First-principles data

Within hybrid DFT (HSE06), In₈Al₄P₆Sb₃As₃ (space group Cm) (remark: doubtful: it includes the strain energy of another functional's geometry) is found to have an In₄Al₂P₃As₃–In₄Al₂P₃Sb₃ mixing energy (P3m1 endmembers as reference) of 4.081 meV/atom.